Simulation summary

heavily doped InGaZnO₄ (R3m) in which 1.4×10²¹ germanium atoms per cm³ replace 11.1% of the indium atoms, crystal with separate Ga and Zn layers, neutral dopants in a periodic supercell, undoped r2SCAN lattice parameters, without SOC / LAK on r2SCAN geometries (remark: the same calculation in HSE06 missed its lab check) / computed carrier-induced bandgap shift at matched electron density (undoped host, uniform neutralising background) 0.017 eV / absorption-edge blueshift for the pristine host with as many added electrons and a uniform compensating background 1.343 eV / m*_e,opt of the undoped host at matched carrier density with jellium compensation 0.465 mₑ / unscreened plasma frequency of the undoped host with the same number of electrons in a jellium background 2.01 eV
B-doped SiGe (F-43m, 3.7×10²⁰ cm⁻³, 1.56% of Si sites substituted), atomically ordered alloy, neutral dopants on a regular lattice, r2SCAN cell of the dopant-free crystal, SOC off / TASK on r2SCAN geometries (remark: the same calculation in HSE06 missed its lab check) / computed hole-induced band gap change in the pristine host (jellium model, equal carrier density) 0.009 eV / m*_opt (undoped host + jellium, same hole concentration) 0.273 mₑ / unscreened plasma frequency ħω_p (undoped host, same hole density, compensating jellium) 1.36 eV
Sn-doped GaN (P63mc, 1.39% of Ga sites substituted, 6.1×10²⁰ cm⁻³), non-SOC calculation, ordered array of neutral impurities, host at its undoped r2SCAN lattice constants / LAK on r2SCAN geometries (remark: the same calculation in HSE06 missed its lab check) / computed carrier-induced bandgap shift at matched electron density (undoped host, uniform neutralising background) -0.010 eV / absorption-edge blueshift for the pristine host with as many added electrons and a uniform compensating background 1.041 eV / m*_e,opt of the undoped host at matched carrier density with jellium compensation 0.373 mₑ / unscreened plasma frequency of the undoped host with the same number of electrons in a jellium background 1.50 eV
SiGe (F-43m) with Bi on 6.25% of the Ge sites (1.5×10²¹ cm⁻³), ordered alloy, periodic array of neutral dopants, at the undoped r2SCAN lattice, no spin-orbit coupling / r²SCAN (remark: the same calculation in HSE06 missed its lab check) / computed carrier-induced bandgap shift at matched electron density (undoped host, uniform neutralising background) -0.017 eV
F-43m SiGe with [Sb_Si] = 1.5×10²¹ cm⁻³ (6.25% of Si sites), atomically ordered alloy, neutral dopants on a regular lattice, r2SCAN cell of the dopant-free crystal, SOC off / HSE06 on r2SCAN geometries (remark: this method missed its lab check) / computed carrier-induced bandgap shift at matched electron density (undoped host, uniform neutralising background) -0.057 eV
3C-SiC (F-43m) with Te on 3.12% of the Si sites (1.5×10²¹ cm⁻³), periodic array of neutral dopants, at the undoped r2SCAN lattice, site symmetry -43m, no spin-orbit coupling / r²SCAN (remark: the same calculation in HSE06 missed its lab check; another form is close in energy, and other methods may prefer it) / computed carrier-induced bandgap shift at matched electron density (undoped host, uniform neutralising background) -0.027 eV / m*_e,opt of the undoped host at matched carrier density with jellium compensation 0.411 mₑ / unscreened plasma frequency of the undoped host with the same number of electrons in a jellium background 3.18 eV
GaAs (F-43m) with Si on 3.7% of the Ga sites (8.1×10²⁰ cm⁻³), periodic array of neutral dopants, at the undoped r2SCAN lattice, no spin-orbit coupling / r²SCAN (remark: the same calculation in HSE06 missed its lab check) / computed carrier-induced bandgap shift at matched electron density (undoped host, uniform neutralising background) -0.005 eV
InGaZnO4 (R3m) with Lu on 25% of the Zn sites (3.1×10²¹ cm⁻³), crystal with Ga and Zn in separate layers, periodic array of neutral dopants, at the undoped r2SCAN lattice, no spin-orbit coupling / LAK on r2SCAN geometries (remark: the same calculation in HSE06 missed its lab check) / computed carrier-induced bandgap shift at matched electron density (undoped host, uniform neutralising background) 0.034 eV / absorption-edge blueshift for the pristine host with as many added electrons and a uniform compensating background 2.003 eV / m*_e,opt of the undoped host at matched carrier density with jellium compensation 0.644 mₑ / unscreened plasma frequency of the undoped host with the same number of electrons in a jellium background 2.56 eV